## CaB2C2 (I4/mcm), Na substituting for Ca, 1 in 8
r²SCAN results
substitutional energy: 2.88 eV

## TiS2 (I41/amd), Se substituting for S, 1 in 32
AM05 results
calculated energy gap between occupied and unoccupied states: 0.000 eV

## NaAuSe2 (P21/c, No. 14), (010) facet, t_film = 12.5 Å
r²SCAN results
electron affinity: 4.80 eV

## TiMo2Si6 (C222)
HSE results
density of states N(E) averaged over approximately E_F ± 0.4 eV: 0.212 states/eV per atom

## AuAg4In, (100) film, about 13 Å thick (on the ordered crystal's own axes), with Pd for the outermost Ag
HSE results
vacuum work function: 4.65 eV

## ordered Sn0.6Ge0.4SSe (Cm, No. 8)
r2SCAN+D3(BJ) results
hole effective mass m_h* harmonically averaged over directions: 0.546 m0

## Hf4Se, thin film exposing the (100) face, approximately 8 Å thick, with Ti on the outermost Hf sites
HSE12s results
calculated band-gap energy: 0.00 eV

## ordered InP0.25As0.5Sb0.25 (P-4m2, No. 115), neutral Sb self-interstitial (Sb_{i}), 32-atom simulation cell
r2SCAN+D3(BJ) results
calculated energy gap between occupied and unoccupied states: 0.000 eV

## Mg3In2Ga, (010) film, about 14 Å thick ({110} on the underlying tetragonal axes), with Pb for the outermost Ga
TM results
calculated band-gap energy: 0.00 eV

## PdInPb (Ima2)
DFT-LDA results
formation energy from the elements: -0.33 eV/atom

## In4Ga2PAs5 (C2, No. 5), neutral antisite P on the In sublattice (P_{In}) (next to 3 As and 1 P), 36-atom simulation cell
HSE results
calculated energy gap between occupied and unoccupied states: 0.000 eV

## ordered Cu2MgSi0.5Ge0.5Se4 (Amm2, No. 38)
r²SCAN results
hole effective mass m_h* harmonically averaged over directions: 0.348 m0

## TaCoNiAl (F-43m, No. 216), (110) facet, t_film = 4.2 Å
r²SCAN results
specific surface energy: 2.18 J/m^2

## CuAg3Ge4P4S4 (R3m)
r²SCAN results
density of states N(E) averaged over approximately E_F ± 0.4 eV: 0.096 states/eV per atom
energy relative to the composition-weighted average of CuGePS and AgGePS in their R3m forms: 16.66 meV per atom

## Au3Ag3Ga (P63/m), (0001) surface, 11.8 Å film
GGA-PBEsol results
calculated band-gap energy: 0.00 eV

## BaAu2GaSi (P4/nmm)
r²SCAN results
lattice parameter along the a axis: 4.574 Å
unit-cell edge length c: 10.47 Å
density: 9.534 g/cm³
nearest-neighbor distance averaged over all atoms: 2.774 Å
shortest interatomic distance: 2.556 Å